Calculated properties

With PBEsol, we obtain for NbC8 in #191 a volume per atom of 9.1 A^3/atom.

Calculations on Be3CoS4 in Pmn21 with r2SCAN yield a bulk modulus B0 of 91 GPa.

Calculations on WReS3Br in P-1 with r2SCAN+rVV10 yield a net magnetic moment μ of 0.00 μ_B/atom.

With PBEsol, we obtain for WAl in #129 a shear modulus of 118 GPa and an elastic modulus (E) of 294 GPa.

Calculations on SrSiO3 in #221 with r2SCAN0 yield an electronic dielectric constant of 3.44, a frequency of the lowest-lying optic mode at the zone centre of 264 cm-1 and a highest Γ-point phonon frequency including LO–TO splitting of 817 cm-1.

Calculations on Rb5PdO2Te in #123 with HSE06 yield a birefringence Δn (λ = 248 nm, HSE06 bands) of 0.053 and a real part of the complex refractive index at 248 nm from HSE06 bands of 2.04.

With r2SCAN, we obtain for an Al4SnSb2Se(110) slab in #121 a surface energy of 0.62 J m⁻².

Calculations on Ca2Sc3N4 in #166 with r2SCAN yield a volume per atom of 14.7 A^3/atom.

With r2SCAN+U, we obtain for a CrNbO4(001) slab in #12 a surface energy of 1.00 J m⁻².

Calculations on SnNb2Te4 in P21/c with r2SCAN+rVV10 yield a shear modulus of 24 GPa and an elastic modulus (E) of 60 GPa.

Calculations on ThRhPt2 in #123 (non-spin-polarized) with r2SCAN+rVV10 yield a volume per atom of 18.0 A^3/atom.

Calculations on Ca5SnSi2O8I4 in #1 with r2SCAN yield a volume per atom of 21.4 A^3/atom.

With r2SCAN, we obtain for Ta3VMo2Si12 in #21 (non-spin-polarized) an E_form of -0.43 eV per atom.

In the lab, GaN (P63mc) shows a thermal conductivity of 2 W/(cm K), or 200 W/(m K) (single crystal, 1e+18 carriers per cm³, in the basal plane, 298 K, n-type, laser flash) and a thermal conductivity of 200 W/(m K) (along c). With r2SCAN, we obtain for GaN in #160 a κL along a at 300 K (BTE, r2SCAN) of 192.56 W/mK, a κph(300 K) parallel to b from the Peierls–Boltzmann equation at the r²SCAN level of 192.56 W/mK, a c-axis lattice thermal conductivity at 300 K from the Boltzmann transport equation with r2SCAN of 185.03 W/mK, a phonon mean free path at 50% cumulative lattice thermal conductivity at 300 K (BTE, r2SCAN) of 313.3 nm, a direction-averaged phonon thermal conductivity of the isotopically pure crystal at 300 K from the Boltzmann transport equation with r2SCAN of 262.67 W/mK and a four-phonon contribution to the total scattering rate of heat-carrying phonons at 300 K (BTE, r2SCAN) of 5.5 %.

Calculations on Hf2ON2 in #1 with r2SCAN+rVV10 yield a shear modulus of 109 GPa and an elastic modulus (E) of 282 GPa.

Calculations on a Sr3Mg2CdZn3Sb6(001) slab in #62 with r2SCAN yield a VBM depth below vacuum of 4.38 eV.

With r2SCAN, we obtain for Hf3N4H in #99 an E_form of -1.50 eV per atom.

Calculations on LaNiAsO6 in #182 with r2SCAN yield a density ρ of 5.68 g/cm3 and a cohesive energy of the solid of 5.16 eV per atom.

Calculations on LiZnGaGeP2S2 in #113 (temperature: 300, mass of: Ga, mass: 115.0) with Boltzmann equation in r2SCAN, with Ga's mass set to 115 yield an orientation-averaged phonon thermal conductivity at 300 K from the Boltzmann transport equation using r²SCAN and a modified mass for one element of 14.96 W/mK, a maximum directional κL at 300 K from the r2SCAN phonon Boltzmann transport equation with one element's mass modified of 19.70 W/mK, a r2SCAN BTE phonon thermal conductivity κph in the direction of poorest heat conduction at 300 K, with one element assigned a different mass of 5.48 W/mK, a κ_lat anisotropy ratio (max/min) at 300 K from the r2SCAN phonon BTE with mass substitution on a single element of 3.60, a mean phonon thermal conductivity of the isotopically pure crystal at 300 K from the Boltzmann transport equation in r2SCAN, with the mass of one element altered of 15.86 W/mK and a mean relative phonon linewidth at 300 K (BTE, r2SCAN, one element's mass changed) of 0.74 %.

Calculations on a BiNbO4(010) slab in #15 with r2SCAN yield a surface energy of 0.49 J m⁻².

With HSE06+D3, we obtain for Cs2Pt in #194 a net magnetic moment μ of 0.00 μ_B/atom.

Calculations on Zn4Sn3TaN8 in Cm (wavelength: 633, thickness: 10) with r2SCAN yield a minimum ħω_p over polarizations of 1.33 eV, a principal plasma energy ratio ħω_p,mid/ħω_p,max of 0.77, a width of the transparency window above the lowest plasmon of 0.00 eV, a reflectivity at 633 nm of 14 %, a −ε′/ε″ (633 nm) of 0.00 and a lightness L* of 46.

Calculations on PaTcGe in #62 with PBEsol yield a smallest principal value of the plasma frequency tensor of 1.41 eV, a plasma frequency maximized over polarization directions of 2.52 eV, a root-mean-square band velocity at EF of 1.78 10⁵ m/s, a ρλ figure of merit of 25.8 10⁻¹⁶ Ω m², a product of bulk resistivity and mean free path along the most favourable axis of 16.5 10⁻¹⁶ Ω m² and a ρλ along the worst axis of 42.6 10⁻¹⁶ Ω m².

With PBEsol, we obtain for a PtHg(101) slab in #123 a work function Φ of 5.04 eV.